DFT results

[r2SCAN] In₂NP (#26): formation energy = -0.13 eV/atom
[PBEsol] ZnAg₂GeS₂Te₂ (#42): formation energy = -0.19 eV/atom